Calculated properties

crystal & symmetry & method & result \\
\hline
HfCoYN$_{3}$ & C2/m & r²SCAN & formation energy per atom -1.21 eV per atom \\
Pa$_{4}$GaSe$_{3}$ & Pm$\bar{3}$m & HSE & theoretical energy band gap 0.00 eV \\
ZrPtAg$_{2}$O$_{5}$ & Pnma & r²SCAN & V/N 13.3 A^3/atom \\
GdLa$_{2}$O$_{4}$ (0001) surface & P$\bar{3}$m1 & r²SCAN & surface energy σ 0.69 J m-2 \\